Calculated properties

At the r2SCAN+rVV10 level, amorphous 76.5HfO$_{2}$-23.5Sc$_{2}$O$_{3}$ (mol%) (remark: a learned potential made the glass) shows a specific heat capacity in the harmonic approximation at 500 K of 0.401 kJ/(kg K) and a specific heat capacity in the harmonic approximation at 600 K of 0.414 kJ/(kg K). At the r2SCAN+rVV10 level, amorphous Ga30In10Te60 (remark: a learned potential made the glass; this method failed its lab check; its conductivities tend to be low) shows a thermal conductivity (Allen-Feldman, 300 K) of 0.150 W/m·K and a thermal diffusivity (300 K) of 0.124 mm²/s. According to r2SCAN+rVV10, amorphous 71.1SiO$_{2}$-25.8BaO-3.1Al$_{2}$O$_{3}$ (mol%) (remark: a learned potential made the glass) has a minimum thermal conductivity at 300 K (Cahill-Pohl model) of 0.78 W/m·K, a high-temperature minimum thermal conductivity (Cahill model) of 0.85 W/m·K, a v$_{L}$ of 4.47 km/s and a v$_{T}$ of 2.58 km/s. At the r2SCAN+rVV10 level, amorphous Sn62In27Al11 oxide (remark: a learned potential made the glass) shows a minimum thermal conductivity at 300 K (Cahill-Pohl model) of 0.97 W/m·K, a high-temperature minimum thermal conductivity (Cahill model) of 1.1 W/m·K, a v$_{L}$ of 5.32 km/s and a v$_{T}$ of 2.69 km/s. According to r2SCAN+rVV10, amorphous Hf73Nb17La10 oxide (remark: a learned potential made the glass; this method failed its lab check; its conductivities tend to be low) has a thermal conductivity (Allen-Feldman, 300 K) of 0.808 W/m·K and a thermal diffusivity (300 K) of 0.329 mm²/s. At the r2SCAN+rVV10 level, amorphous 65.8HfO$_{2}$-23.5Sc$_{2}$O$_{3}$-10.7La$_{2}$O$_{3}$ (mol%) (remark: a learned potential made the glass; this method failed its lab check; its conductivities tend to be low) shows a thermal conductivity (Allen-Feldman, 300 K) of 0.821 W/m·K and a thermal diffusivity (300 K) of 0.333 mm²/s. At the r2SCAN with HSE06's shift level, amorphous 45In$_{2}$O$_{3}$-28Al$_{2}$O$_{3}$-27Ga$_{2}$O$_{3}$ (mol%) (remark: a learned potential made the glass) shows a n at 633 nm of 1.917. At the r2SCAN+rVV10 level, a-Ge$_{15}$S$_{40}$Te$_{29}$Se$_{16}$ (remark: a learned potential made the glass; this method failed its lab check; its conductivities tend to be low) shows a thermal conductivity (Allen-Feldman, 300 K) of 0.139 W/m·K and a thermal diffusivity (300 K) of 0.110 mm²/s. At the r2SCAN+rVV10 level, amorphous Hf59Y31Ta10 oxide (remark: a learned potential made the glass) shows a material density of 8.12 g cm⁻³. According to r2SCAN+rVV10, a-Si$_{0.51}$Sr$_{0.3}$Zr$_{0.19}$O$_{1.258}$N$_{0.295}$ (remark: a learned potential made the glass) has a site-averaged N Born charge of -2.36 e, a site-averaged O Born charge of -1.99 e, a site-averaged Si Born charge of 3.16 e, a site-averaged Sr Born charge of 2.51 e and a site-averaged Zr Born charge of 4.41 e. According to r2SCAN+rVV10, amorphous 80.2La$_{2}$O$_{3}$-8.5Ta$_{2}$O$_{5}$-11.3HfO$_{2}$ (mol%) (remark: a learned potential made the glass; this method failed its lab check; its conductivities tend to be low) has a thermal conductivity (Allen-Feldman, 300 K) of 0.703 W/m·K and a thermal diffusivity (300 K) of 0.334 mm²/s. At the HSE06 level, interstitial Ni in amorphous InGaZnO4 (mean over sites) (remark: this method missed its lab check; a learned potential made the glass; only 3 of 6 sites gave a value) shows an E$_{t}$ − E$_{V}$, vertical transition 0 → +1 of 1.85 eV and an E$_{CBM}$ − ε$_{vert}$(0→+1) of 0.90 eV.